Sb₄Se₃STe₂ (space group No. 6) by PET-OMat-S+D3(BJ) (machine-learned potential) => bulk modulus K 32 GPa